{"compound": "interstitial O in a heterostructure of monoclinic HfO2(001) between TiN(111) electrodes", "system": "N = 6.3×10¹³ cm⁻², 0.9 Å from the electrode's outermost plane at interface 1", "method": "LAK", "remark": "one site in one model", "change in the electrode's Bader electron count caused by the defect": -0.78, "net Bader charge of the O atom [e]": -1.38}
{"compound": "substitutional carbon on the oxygen site in an orthorhombic Hf0.5Zr0.5O2 capacitor with TiN(111) top and bottom electrodes", "system": "1.4 angstrom from the electrode's outer atomic plane at interface no. 1, bonding partners 3 Ti and 1 Zr, 6.3×10¹³ per square centimetre", "method": "HSE06", "remark": "one site in one model; the defect moves or rebonds away from this site; run without spin", "change in the electrode's Bader electron count caused by the defect": -0.26, "net Bader charge of the C atom [e]": -2.07}